When ZnSnN2 (zinc tin nitride) (P3m1, #156) (same cell size and shape as MnSnN2) is calculated with DFT-r2SCAN, the density of states N(E) averaged over approximately EF ± 0.2 eV is 0.091 states/eV per atom.
We ran DFT-PBE on ordered Ga0.5Al0.25In0.25As0.75Sb0.25 (Pmm2, #25) (-4.5% equibiaxial strain in (010), other strain components zero) and found that its density of states N(E) averaged over approximately EF ± 0.2 eV is 0.034 states/eV per atom.
When β′-RuNb (uniaxial strain ε = +0.5% along [110]) is calculated with WC, the density of states N(E) averaged over approximately EF ± 0.2 eV is 1.159 states/eV per atom and the mean Fermi velocity ⟨vF⟩ is 4.658 10⁵ m/s.
When WNbS4 (Cm, #8) (shear strain of +5.4% between the [001] and [010] directions) is calculated with GFN1-xTB (tight binding), the density of states N(E) averaged over approximately EF ± 0.2 eV is 0.714 states/eV per atom, the strain energy Es is 7.762 meV atom⁻¹ and the shear stress τ is 2.819 GPa.
We ran TPSS on Hf4CdSnC2 (P-6m2) and found that its density of states N(E) averaged over approximately EF ± 0.2 eV is 0.333 states/eV per atom.
We ran DFT-PBEsol on Ru3Co (Imm2) (+3% uniaxial strain along [010], other dimensions held) and found that its density of states N(E) averaged over approximately EF ± 0.2 eV is 1.085 states/eV per atom, its mean Fermi velocity ⟨vF⟩ is 3.907 10⁵ m/s, its spin polarisation near the Fermi level is 3.96 %, its maximum local spin moment is 0.836 μB, its strain energy Es is 20.15 meV atom⁻¹ and its longitudinal stress in uniaxial tension (+) or compression (−) is 16.53 GPa.
We ran DFT-PBE on NbVSe4 (Cmmm, #65) and found that its density of states N(E) averaged over approximately EF ± 0.2 eV is 0.722 states/eV per atom, its spin polarisation near the Fermi level is 17.79 % and its maximum local spin moment is 0.616 μB.
We ran LAK on MoTaN2 (P-3m1, #164) and found that its density of states N(E) averaged over approximately EF ± 0.2 eV is 0.418 states/eV per atom and its mean Fermi velocity ⟨vF⟩ is 5.950 10⁵ m/s.
When Hf5CN4 (R-3m, #166) is calculated with DFT-PBE, the density of states N(E) averaged over approximately EF ± 0.2 eV is 0.285 states/eV per atom.
We ran vdW-DF on VNiO3 (Cmcm, #63) and found that its density of states N(E) averaged over approximately EF ± 0.2 eV is 0.705 states/eV per atom, its spin polarisation near the Fermi level is 9.14 % and its maximum local spin moment is 1.396 μB.
We ran PW91 on PbGe (F-43m) (on the lattice of SnGe) and found that its density of states N(E) averaged over approximately EF ± 0.2 eV is 0.129 states/eV per atom.
When MoRuHfN3 (I4mm, #107) (under 8 GPa) is calculated with PW91, the density of states N(E) averaged over approximately EF ± 0.2 eV is 0.802 states/eV per atom.
When InPd2Sr2 (C2/c, #15) ((100) plane strained biaxially by +4.5%) is calculated with DFT-PBEsol, the density of states N(E) averaged over approximately EF ± 0.2 eV is 0.482 states/eV per atom, the strain energy Es is 24.32 meV atom⁻¹ and the mean biaxial stress (tension positive) is 3.336 GPa.
When WVHf (Imma, #74) is calculated with DFT (LDA), the density of states N(E) averaged over approximately EF ± 0.2 eV is 1.202 states/eV per atom.
When NbVCa2O6 (P4/mmm, #123) is calculated with DFT-r2SCAN, the density of states N(E) averaged over approximately EF ± 0.2 eV is 0.245 states/eV per atom, the spin polarisation near the Fermi level is 84.45 % and the maximum local spin moment is 1.606 μB.
We ran DFT-PBE on AgCo (P-6m2, #187) (remark: doubtful) and found that its density of states N(E) averaged over approximately EF ± 0.2 eV is 0.983 states/eV per atom.
When Cd2C (Fm-3m, #225) is calculated with DFT-r2SCAN, the density of states N(E) averaged over approximately EF ± 0.2 eV is 0.098 states/eV per atom.
When a sheet of NbSSe (+0.5% biaxial strain in its plane) is calculated with DFT-PBE, the density of states N(E) averaged over approximately EF ± 0.2 eV is 0.945 states/eV per atom, the strain energy Es is 0.586 meV atom⁻¹ and the average in-plane stress (tensile positive) is 0.639 N/m.
When V6BC3 (Amm2) is calculated with BLYP, the density of states N(E) averaged over approximately EF ± 0.2 eV is 0.516 states/eV per atom.
When BiAuSe2 (P3m1, #156) is calculated with rev-vdW-DF2, the density of states N(E) averaged over approximately EF ± 0.2 eV is 0.273 states/eV per atom and the mean Fermi velocity ⟨vF⟩ is 4.178 10⁵ m/s.
We ran DFT (LDA) on GaBNSb (P-6m2, #187) (remark: doubtful) and found that its density of states N(E) averaged over approximately EF ± 0.2 eV is 0.012 states/eV per atom.
We ran DFT-PBE on Heusler InAg2Li (Fm-3m, #225) and found that its density of states N(E) averaged over approximately EF ± 0.2 eV is 0.289 states/eV per atom and its mean Fermi velocity ⟨vF⟩ is 12.15 10⁵ m/s.
We ran DFT-PBEsol on CoMoW2 (Fm-3m, #225) (uniaxial strain ε = +0.8% along [111]) and found that its density of states N(E) averaged over approximately EF ± 0.2 eV is 1.000 states/eV per atom, its spin polarisation near the Fermi level is -19.26 %, its maximum local spin moment is 1.129 μB, its strain energy Es is 0.952 meV atom⁻¹ and its longitudinal stress in uniaxial tension (+) or compression (−) is 2.662 GPa.
We ran revPBE on BiCuAg2 (Fm-3m, #225) (under 8 GPa) and found that its density of states N(E) averaged over approximately EF ± 0.2 eV is 0.337 states/eV per atom and its mean Fermi velocity ⟨vF⟩ is 7.714 10⁵ m/s.
We ran DFT-PBE on Al7SrCsGe (P4mm, #99) (remark: doubtful) and found that its density of states N(E) averaged over approximately EF ± 0.2 eV is 0.307 states/eV per atom.
When Pb2Ni3PtSi2 (Pm, #6) (same cell size and shape as PtNi3Ge2Si2) is calculated with DFT-PBEsol, the density of states N(E) averaged over approximately EF ± 0.2 eV is 0.272 states/eV per atom.
When Ta3HfSi4 (Pmmm, #47) is calculated with DFT-PBEsol, the density of states N(E) averaged over approximately EF ± 0.2 eV is 0.397 states/eV per atom.
We ran DFT-PBE on NbWSi4 (Amm2) (+2.25% biaxial strain in the (010) plane) and found that its density of states N(E) averaged over approximately EF ± 0.2 eV is 0.599 states/eV per atom, its strain energy Es is 11.32 meV atom⁻¹ and its mean biaxial stress (tension positive) is 5.263 GPa.
We ran DFT-PBEsol on Ni2RuCoGe4 (Pm, #6) (uniaxial strain ε = -1.2% along [010]) and found that its density of states N(E) averaged over approximately EF ± 0.2 eV is 0.423 states/eV per atom, its strain energy Es is 0.598 meV atom⁻¹ and its longitudinal stress in uniaxial tension (+) or compression (−) is -1.109 GPa.
When MgPbAs2 (P3m1) is calculated with PBEsol+D3, the density of states N(E) averaged over approximately EF ± 0.2 eV is 0.120 states/eV per atom.
We ran AM05 on alpha-elemental bismuth (uniaxial strain ε = +1.5% along [1-100]) (remark: doubtful) and found that its density of states N(E) averaged over approximately EF ± 0.2 eV is 0.071 states/eV per atom.
When Hg2TeS (P4/mmm) (on the lattice of In2TeS) is calculated with LDA+SOC (remark: doubtful), the density of states N(E) averaged over approximately EF ± 0.2 eV is 0.841 states/eV per atom and the mean Fermi velocity ⟨vF⟩ is 3.715 10⁵ m/s.